With r2SCAN+rVV10, we obtain for neutral V_Pd (site 2 of 2) in Pd1 S1 Se1 (P21/c) (24-site supercell, all Δμ = 0 relative to the elemental phases) (remark: doubtful: it includes the strain energy of another functional's geometry) a formation enthalpy of 1.6 eV.